DFT results

2H-aluminum nitride, chromium substituting for aluminum, q = -1, 4 unpaired spins / r²SCAN / dNN(Cr–N) 2.02 Å / k_stretch(Cr–N) for the nearest N 8.8 eV/Å² / chromium–nitrogen separation for the 2nd through 4th closest neighboring nitrogen atoms 2.06 Å / bond-stretching force constant between chromium and each of its 2nd to 4th closest nitrogen atoms 5.0 eV/Å²